When PdPt4Ni3 (I4/mmm) (+1.5% biaxial strain in the (110) plane, other dimensions held) is calculated with PBEsol, the avg. NN distance rNN is 2.637 Å, the smallest first-neighbour distance of palladium is 2.694 Å and the largest Pd–ligand distance in the first coordination shell is 2.739 Å.
We ran r2SCAN on orthorhombic MgO3Sn2 (#31) (+2% biaxial strain parallel to (001), zero out-of-plane strain) and found that its avg. NN distance rNN is 1.998 Å, its smallest first-neighbour distance of magnesium is 1.917 Å and its largest Mg–ligand distance in the first coordination shell is 1.927 Å.
We ran r2SCAN on tetragonal Al4GeSb2Se (#121) (cell parameters taken from Ga4GeSb2Se) and found that its avg. NN distance rNN is 2.520 Å and its mean distance d_avg of the 4 nearest atoms from the Al site is 2.578 Å.
We ran r2SCAN on orthorhombic Al3Ti2W (#38) (uniaxially strained by +2.4% along [001], zero transverse strain) and found that its avg. NN distance rNN is 2.752 Å, its smallest first-neighbour distance of tungsten is 2.752 Å and its largest W–ligand distance in the first coordination shell is 2.925 Å.
We ran r2SCAN on orthorhombic FeS2 (uniaxially strained by +2.4% along [010], zero transverse strain) and found that its avg. NN distance rNN is 2.229 Å, its smallest first-neighbour distance of iron is 2.254 Å and its largest Fe–ligand distance in the first coordination shell is 2.272 Å.
When tetragonal ordered NaMgAs0.5P0.5 (#115) (cell parameters taken from Na2Cd2AsP) is calculated with r2SCAN, the avg. NN distance rNN is 2.786 Å and the mean distance d_avg of the 10 nearest atoms from the Mg site is 3.056 Å.
We ran HSE06 on rhombohedral IrKSe2 (#166) (cell parameters taken from KIrS2) and found that its avg. NN distance rNN is 2.601 Å and its mean distance d_avg of the 3 nearest atoms from the Se site is 2.458 Å.
We ran r2SCAN+D3(BJ) on monoclinic C14H8S2 (#14) (cell parameters taken from C14H8Se2) and found that its avg. NN distance rNN is 1.214 Å and its mean distance d_avg of the 2 nearest atoms from the S site is 1.738 Å.
We ran r2SCAN on TiSe2 (Pbcn) (on the lattice of PbSe2) and found that its avg. NN distance rNN is 2.387 Å and its mean distance d_avg of the 6 nearest atoms from the Ti site is 2.939 Å.
We ran r2SCAN on trigonal BaFeO6Pt (#163) (cell parameters taken from BaRuPtO6) and found that its avg. NN distance rNN is 1.983 Å and its mean distance d_avg of the 6 nearest atoms from the Fe site is 1.877 Å.
We ran r2SCAN on tetragonal CrRh5 (#123) (uniaxially strained by +2.4% along [100], zero transverse strain) and found that its avg. NN distance rNN is 2.624 Å, its smallest first-neighbour distance of chromium is 2.579 Å and its largest Cr–ligand distance in the first coordination shell is 2.733 Å.
We ran PBEsol on orthorhombic CeCuHf2N4 (#63) (+2.4% biaxial strain parallel to (001), zero out-of-plane strain) and found that its avg. NN distance rNN is 2.099 Å, its smallest first-neighbour distance of hafnium is 2.109 Å and its largest Hf–ligand distance in the first coordination shell is 2.348 Å.
We ran r2SCAN on tetragonal AsBiLa2 (#123) (cell parameters taken from Y2AsBi) and found that its avg. NN distance rNN is 3.043 Å and its mean distance d_avg of the 6 nearest atoms from the La site is 3.044 Å.
When rhombohedral ordered Hf0.75Ti0.25Fe2 (#160) (+1.5% biaxial strain parallel to (10-10), zero out-of-plane strain) is calculated with PBEsol (remark: doubtful), the avg. NN distance rNN is 2.557 Å, the smallest first-neighbour distance of hafnium is 2.813 Å and the largest Hf–ligand distance in the first coordination shell is 3.030 Å.
We ran r2SCAN on a sheet of HfSSe3Sn (cell parameters taken from TiSnSSe3) and found that its avg. NN distance rNN is 2.607 Å, its thickness d from the bottommost to the topmost atom is 3.212 Å and its mean distance d_avg of the 6 nearest atoms from the Hf site is 2.628 Å.
When tetragonal Cu9MnNb2 (#123) (cell parameters taken from Nb2MnPt9) is calculated with PBEsol, the avg. NN distance rNN is 2.717 Å and the mean distance d_avg of the 12 nearest atoms from the Cu site is 2.781 Å.
When hexagonal MgTe2Ti (#194) (cell parameters taken from MgZrTe2) is calculated with r2SCAN, the avg. NN distance rNN is 2.926 Å and the mean distance d_avg of the 6 nearest atoms from the Ti site is 2.911 Å.
We ran r2SCAN on rhombohedral Cu3Hf2Ni3 (#155) (cell parameters taken from Ti2Ni3Cu3) and found that its avg. NN distance rNN is 2.382 Å and its mean distance d_avg of the 12 nearest atoms from the Hf site is 2.601 Å.
We ran r2SCAN on trigonal Al2C2CrMo3 (#156) (under +4.5% shear between [1-100] and [11-20]) and found that its avg. NN distance rNN is 2.215 Å, its smallest first-neighbour distance of carbon is 1.956 Å and its largest C–ligand distance in the first coordination shell is 2.139 Å.
We ran r2SCAN on WGeO4 (Pnna) (+2% biaxial strain in the (001) plane, other dimensions held) and found that its avg. NN distance rNN is 1.867 Å, its smallest first-neighbour distance of tungsten is 1.803 Å and its largest W–ligand distance in the first coordination shell is 2.119 Å.
We ran PBEsol on TmMn2Ge2 (I4/mmm) (+3% biaxial strain in the (110) plane, other dimensions held) and found that its avg. NN distance rNN is 2.552 Å, its smallest first-neighbour distance of manganese is 2.427 Å and its largest Mn–ligand distance in the first coordination shell is 2.427 Å.
We ran r2SCAN on tetragonal ordered Sr0.2Ca0.8Ag (#123) (+1% biaxial strain parallel to (001), zero out-of-plane strain) and found that its avg. NN distance rNN is 3.224 Å, its smallest first-neighbour distance of strontium is 3.411 Å and its largest Sr–ligand distance in the first coordination shell is 3.816 Å.
We ran r2SCAN on monoclinic C3NSi2Ti8 (#8) (under +1.5% shear between [001] and [010]) and found that its avg. NN distance rNN is 2.169 Å, its smallest first-neighbour distance of nitrogen is 2.073 Å and its largest N–ligand distance in the first coordination shell is 2.216 Å.
When TaRe2Ga (P4/mmm) (on the lattice of TaMn2Ga) is calculated with r2SCAN, the avg. NN distance rNN is 2.638 Å and the mean distance d_avg of the 14 nearest atoms from the Re site is 2.808 Å.
When SrSn2Se3 (Immm) (+2.4% uniaxial strain along [010], other dimensions held) is calculated with HSE06, the avg. NN distance rNN is 3.046 Å, the smallest first-neighbour distance of selenium is 3.028 Å and the largest Se–ligand distance in the first coordination shell is 3.125 Å.
When V2MoS4Se2 (P-6m2) (on the lattice of W2MoS4Se2) is calculated with r2SCAN+rVV10, the avg. NN distance rNN is 2.418 Å and the mean distance d_avg of the 6 nearest atoms from the V site is 2.370 Å.
When tetragonal Cr6MoNb (#123) (under +1.12% shear between [100] and [001]) is calculated with r2SCAN, the avg. NN distance rNN is 2.522 Å, the smallest first-neighbour distance of molybdenum is 2.519 Å and the largest Mo–ligand distance in the first coordination shell is 2.539 Å.
When hexagonal ordered Mo0.5W0.5C (#187) (cell parameters taken from NbMoC2) is calculated with r2SCAN, the avg. NN distance rNN is 2.231 Å and the mean distance d_avg of the 6 nearest atoms from the W site is 2.230 Å.
When trigonal Mo3S7TaTe (#156) (under +6.75% shear between [11-20] and [1-100]) is calculated with r2SCAN+D3(BJ), the avg. NN distance rNN is 2.420 Å, the smallest first-neighbour distance of molybdenum is 2.369 Å and the largest Mo–ligand distance in the first coordination shell is 2.452 Å.
We ran r2SCAN on LaPo (Fm-3m) (remark: doubtful) and found that its avg. NN distance rNN is 3.324 Å, its a-axis length is 6.647 Å and its mean distance d_avg of the 6 nearest atoms from the La site is 3.324 Å.
We ran r2SCAN on orthorhombic Au2PdTa (#59) (cell parameters taken from TaPt2Pd) and found that its avg. NN distance rNN is 2.727 Å and its mean distance d_avg of the 12 nearest atoms from the Au site is 2.804 Å.
When trigonal S6W5 (#163) (cell parameters taken from Cr5S6) is calculated with r2SCAN, the avg. NN distance rNN is 2.463 Å and the mean distance d_avg of the 6 nearest atoms from the W site is 2.514 Å.